When a Ga atom (bonded to 4 O; 3.37 Å from the defect) at an O vacancy (charge +2; the missing O was bonded to 1 In, 1 Ga and 1 Zn; nearest metals In at 2.3 Å, Zn at 2.4 Å, Ga at 2.8 Å, In at 3.1 Å and Ga at 3.4 Å) in underdense amorphous InGaZnO4 of density 5.24 g/cm³ is calculated with LAK on r2SCAN geometries (remark: such values missed their lab check; a learned potential made the glass), the ⁷¹Ga QCC (C_Q) is 17.8 MHz.

When a Ga atom (neighbours O at 1.84, 1.92 and 1.97 Å; H at 1.52 Å; nearest metal Ga at 2.89 Å; 1.52 Å from the defect) at interstitial H (charge -1; as H on metal; nearest metals Ga at 1.5 Å, Ga at 2.3 Å, Ga at 3.0 Å, Ga at 3.4 Å and Ga at 3.5 Å) in amorphous Ga2O3 is calculated with LAK on r2SCAN geometries (remark: such values missed their lab check; a learned potential made the glass; usually not the lowest form at this charge; includes a lasting rearrangement of the glass; the sign means little, as η is near 1), the ⁷¹Ga QCC (C_Q) is -29.6 MHz and the electric field gradient asymmetry parameter is 0.97.